Simulation summary

Within DD-PBE0 on HSE06 geometries, H in an interstitial position paired with an Al monovacancy (H<sub>i</sub>–V<sub>Al</sub>) in theta-alumina (charge -1, spin 1/2, on the Al site with 4 O at a mean 1.77 Å, about Cs symmetry, nucleus: O with 4 Al at 1.80 to 2.02 Å, 2.61 Å from the atom with the most spin, mean of 2 alike) is found to have an isotropic ¹⁷O hyperfine coupling a of -7.82 MHz, an axial ¹⁷O hyperfine coupling b (A∥ = a + 2b) of -5.20 MHz, a quadrupole coupling eQVzz/h of ¹⁷O of -0.99 MHz and a net spin on the atom (in its Voronoi cell) of 0.026 electrons.
Within r2SCAN, a S-for-C substitution paired with a Mg-for-Si substitution (S<sub>C</sub>–Mg<sub>Si</sub>) in 4H-silicon carbide (4H polytype, charge +1, C3v symmetry, atom: the defect's Mg, with 4 C and 1 S as neighbours) (remark: a nearby empty level may soften the modes too much) is found to have an on-site force constant (stiffest axis, with all other atoms held) of 16.9 eV/Å², an on-site force constant (middle axis, with all other atoms held) of 13.6 eV/Å² and an on-site force constant (softest axis, with all other atoms held) of 10.0 eV/Å².
A C atom (in C2H5; bonded to 2 H and C, and to Si of the surface) of reacted ZnEt2 (split into C2H5Zn (on Ge) and C2H5 (on Si)) on Si<sub>0.5</sub>Ge<sub>0.5</sub>(100)-p(2×2) (clean, asymmetric-dimer model) (coverage 0.82 per nm²) was studied in r2SCAN ΔSCF on r2SCAN+rVV10 geometries (remark: its lab check passed, but had no case like this; one random arrangement of the alloy; other products may be lower), where its core-level C 1s binding energy (from the vacuum level of the adsorbate-free surface, calibrated to one measured line) equals 288.86 eV.
Within HSE06-D3(BJ)//r2SCAN+rVV10, the reaction SiF4(g) → SiF3* + F* (dissociative adsorption) at the two atoms of one dimer (bare Ge and bare Ge) on otherwise H-passivated Ge(001)-2×1 surface (2.56 nm² cell) (remark: not checked against measurements) is found to have an adsorption energy before reaction (negative if bound) of -0.31 eV and a reaction energy (from the separated reactants to the product) of -0.72 eV.
Within rev-vdW-DF2, Co_4 on a bare (110)-oriented rutile TiO<sub>2</sub> substrate (lowest form found, unreacted with the surface) (remark: the same calculation in r2SCAN+rVV10 missed its lab check; another search's cluster is lower in this method; depends on the slab's thickness) is found to have an energy per atom relative to the bulk metal of 1.80 eV and a binding energy per atom against free atoms (positive if bound) of 3.37 eV.
Ru<sub>2</sub>Al<sub>3</sub> (I4/mmm) (Os2Al3-type structure, in shear on (110) along [1-10], other stresses relaxed) was studied in r2SCAN, where its distance between the Al-Al neighbours that the load stretches most (at 17.5% shear strain) equals 3.389 Å, its distance between the Al-Al neighbours that the load stretches most (at 18.6% shear strain) equals 3.411 Å, its distance between the Al-Al neighbours that the load stretches most (at 19.2% shear strain) equals 3.426 Å, its distance between the Al-Al neighbours that the load stretches most (at 20.1% shear strain) equals 3.446 Å and its distance between the Al-Al neighbours that the load stretches most (at 21% shear strain) equals 3.467 Å.
a slab model of the orthorhombic Pca21 ZrO<sub>2</sub> (100) surface (free-standing, 6 cation layers) (polar axis c, 1×2 cell, bare, doped with 1 N for O and 1 F for O per 51 Å² cell, dopants in the outermost cation layer) was studied in r2SCAN+rVV10 (remark: not checked against measurements), where its solution energy (taking up HF and NH3 and giving off H2O) equals 1.099 eV per N and its change on doping in the vacuum-level step (face near the dopants minus far face) equals -0.41 eV.
the reactant complex (RC) for the ligand-exchange reaction PtH<sub>3</sub>F<sub>3</sub> + BH<sub>3</sub> → PtH<sub>4</sub>F<sub>2</sub> + BH<sub>2</sub>F in the gas phase (triplet) was studied in r2SCAN-D4//ωB97X-D3(BJ) (remark: not checked against measurements; a species has a lower, rearranged form; strong spin-orbit coupling is left out), where its enthalpy at 298 K relative to the separated reactants equals -229.8 kJ/mol.
Within r2SCAN, an O atom (bonded to 1 In, 1 Ga and 1 Zn; 3.31 Å from the defect) at an O vacancy (charge 0; the missing O was bonded to 1 In, 1 Ga and 2 Zn; nearest metals In at 1.5 Å, Zn at 1.8 Å, Ga at 2.0 Å, Zn at 2.5 Å and Ga at 3.6 Å) in In-Ga-Zn oxide (amorphous, 1:3:2 metal atomic ratio) (remark: such values missed their lab check; a learned potential made the glass) is found to have a quadrupole coupling C_Q of ¹⁷O of 5.24 MHz and a field-gradient asymmetry η of 0.17.
the second transition state in Si-O bond breaking of Si(OH)<sub>2</sub>F-OSi(OH)<sub>3</sub> (a SiO<sub>2</sub> cluster) by H<sub>3</sub>O⁺-driven acid hydrolysis in water (no further explicit waters, etchant at 1 mol/L, associative path; at this point: Si-O breaks and H transfer) was studied in B3LYP-D4/C-PCM, where its Si-O distance (bond to the leaving group) equals 2.275 Å and its magnitude of the imaginary frequency equals 136 cm-1.
Re diffusion via vacancies in tantalum hemicarbide (Ta<sub>2</sub>C) (P-3m1) (on Ta's site, paired with a vacancy of Ta) was studied in optB86b-vdW on r2SCAN geometries (remark: not checked against measurements; a structure wasn't relaxed in its final electronic state; activation energies built on it missed their lab check), where its migration barrier (within the (001) plane) equals 3.82 eV, its upper bound on the migration barrier (in all three dimensions) equals 3.99 eV and its top of the highest hop in which the guest moves (above the lowest guest-vacancy pair) equals 3.82 eV.
Within rev-vdW-DF2, Al(CH3CH(CH2)CH3)3 adsorbed on Al-terminated θ-CuAl2(001) precovered with 7.1 Cl per nm² (1.83 nm² cell) (remark: this method missed its lab check on clean surfaces; the surface itself rearranges; it may split as it lands) is found to have an adsorption energy (negative if bound) of -1.11 eV.